crystal & space group & case & experiment & method & remark & result \\
\hline
HfTe$_4$ & C2/c & point defect I$_\text{Te}$, 1 in 24 & - & DFT-PBEsol & - & DOS within ~0.4 eV of E$_F$ 0.278 states/eV per atom \\
GdCo$_2$Si$_2$ & I4/mmm & neutral point defect Co$_\text{Si}$, 40-atom cell & - & DFT-r2SCAN & - & DOS within ~0.4 eV of E$_F$ 0.521 states/eV per atom; spin polarisation of the electronic states near the Fermi level -5.17 %; total spin magnetic moment of the cell 2.03 μ_B; maximum site-projected spin moment 7.160 μ_B \\
YNi3Si3 & I4/mmm & Au substituting for Ni (5-fold site), 1 in 12 & - & r²SCAN+rVV10 & - & DOS within ~0.4 eV of E$_F$ 0.346 states/eV per atom \\
Ti$_2$Ge & P4/nmm & - & - & r²SCAN-L & - & DOS within ~0.4 eV of E$_F$ 0.875 states/eV per atom \\
Ta$_2$GaC MAX phase & - & point defect Bi$_\text{Ga}$, 1 in 8 & - & r²SCAN+D3(BJ) & - & DOS within ~0.4 eV of E$_F$ 0.374 states/eV per atom \\
Sn2TiSe6 & P-31m & - & - & DFT (LDA) & - & DOS within ~0.4 eV of E$_F$ 0.601 states/eV per atom \\
Ge$_2$SiC & Pm & - & - & DFT-PBEsol & - & DOS within ~0.4 eV of E$_F$ 0.109 states/eV per atom \\
Ta$_{14}$WMo & P4/mmm & neutral point defect W$_\text{Ta}$ (site 4 of 5), 32-atom cell & - & r²SCAN+SOC & - & DOS within ~0.4 eV of E$_F$ 1.158 states/eV per atom \\
Zr$_2$Ta$_2$MoC$_5$ & Imm2 & point defect Ge$_\text{C}$ (site 2 of 5), 1 in 15 & - & r²SCAN+SOC & - & DOS within ~0.4 eV of E$_F$ 0.289 states/eV per atom \\
ZrPtSe$_2$Te$_2$ & P$\bar{3}$m1 & point defect Cr$_\text{Pt}$, 1 in 4 & - & rVV10 & - & DOS within ~0.4 eV of E$_F$ 0.382 states/eV per atom; spin polarisation of the electronic states near the Fermi level 9.16 %; total spin magnetic moment of the cell 2.681 μ_B; maximum site-projected spin moment 2.828 μ_B \\
Ti$_4$CN$_2$ & P1 & - & - & DFT-PBEsol & - & DOS within ~0.4 eV of E$_F$ 0.361 states/eV per atom \\
HfPd$_3$Al$_2$ & P$\bar{3}$m1 & point defect In$_\text{Pd}$ (next to 7 Al, 1 Hf and 6 Pd), 1 in 18 & - & r²SCAN+SOC & - & DOS within ~0.4 eV of E$_F$ 0.438 states/eV per atom \\
PtPd$_3$Se$_8$ & C2/m & - & - & DFT-r2SCAN & - & DOS within ~0.4 eV of E$_F$ 0.344 states/eV per atom \\
FeAl$_5$ & I4/mcm & point defect Hg$_\text{Al}$ (2-fold site), 1 in 40 & - & DFT (LDA) & - & DOS within ~0.4 eV of E$_F$ 0.598 states/eV per atom \\
rock-salt InN & - & point defect F$_\text{N}$, 6.25% F & - & DFT-PBEsol & - & DOS within ~0.4 eV of E$_F$ 0.091 states/eV per atom \\
Ta$_3$MoSi$_2$C$_6$ & P3m1 & - & - & TASK & - & DOS within ~0.4 eV of E$_F$ 0.336 states/eV per atom \\
Sr$_2$LaIr$_6$Si$_6$ & Fmmm & - & - & N12 & - & DOS within ~0.4 eV of E$_F$ 0.330 states/eV per atom \\
VPt$_3$ & Pm$\bar{3}$m & - & VPt3 (phase not stated): ordered moment 1 μB (for V, 1.7 K, atomically ordered) & HSEsol & - & DOS within ~0.4 eV of E$_F$ 0.459 states/eV per atom; spin polarisation of the electronic states near the Fermi level 38.66 %; maximum site-projected spin moment 1.871 μ_B \\
SrLa$_4$ & I4/mmm & - & - & HSEsol & - & DOS within ~0.4 eV of E$_F$ 1.198 states/eV per atom \\
TaWN$_2$ & P3m1 & point defect Se$_\text{N}$ (next to 4 W), 25% Se & - & r²SCAN+SOC & - & DOS within ~0.4 eV of E$_F$ 0.394 states/eV per atom \\
Co$_2$HfSi$_2$ & I4/mmm & point defect Y$_\text{Hf}$, 1 in 5 & - & r²SCAN+SOC & - & DOS within ~0.4 eV of E$_F$ 0.488 states/eV per atom \\
ZrV$_7$C$_4$S$_4$ & C2/m & close pair & - & r²SCAN+D3(BJ)-ATM & - & DOS within ~0.4 eV of E$_F$ 0.640 states/eV per atom; pair interaction energy (negative = attractive) -0.177 eV \\
TiMo$_3$S$_2$Se$_6$ & P3m1 & point defect Ta$_\text{Mo}$ (site 2 of 3), 1 in 12 & - & BEEF-vdW & - & DOS within ~0.4 eV of E$_F$ 0.253 states/eV per atom \\
YPdAl$_5$ & P4/mmm & - & - & r²SCAN+SOC & - & DOS within ~0.4 eV of E$_F$ 0.283 states/eV per atom \\
BaLa2Se3 & P-3m1 & - & - & BLYP & - & DOS within ~0.4 eV of E$_F$ 0.556 states/eV per atom \\
A15 Cr$_3$Rh & Pm$\bar{3}$n & - & - & HSE03 & - & DOS within ~0.4 eV of E$_F$ 1.083 states/eV per atom \\
Nb2WCN2 & P-6m2 & - & - & DFT-r2SCAN & - & DOS within ~0.4 eV of E$_F$ 0.227 states/eV per atom \\
Co5Al3 & Cmmm & - & - & DFT-r2SCAN & - & DOS within ~0.4 eV of E$_F$ 0.465 states/eV per atom; spin polarisation of the electronic states near the Fermi level -16.01 %; maximum site-projected spin moment 2.136 μ_B \\
B2 ScZn & Pm-3m & neutral Zn-on-Sc antisite, 32-atom cell & - & DFT-r2SCAN & - & DOS within ~0.4 eV of E$_F$ 0.714 states/eV per atom \\
V$_{15}$Co & Cmmm & - & - & DFT-HSE06 & doubtful: it relaxed to a cell whose proportions differ from the given one's by over 8% & DOS within ~0.4 eV of E$_F$ 0.900 states/eV per atom \\
FeSi-type PdAl & - & point defect Ru$_\text{Pd}$, 1 in 16 & - & DFT-r2SCAN & - & DOS within ~0.4 eV of E$_F$ 0.333 states/eV per atom \\
ScTi$_5$Co$_6$ & C2/m & - & - & DFT-PBEsol & - & DOS within ~0.4 eV of E$_F$ 1.035 states/eV per atom; spin polarisation of the electronic states near the Fermi level 10.22 %; maximum site-projected spin moment 0.688 μ_B \\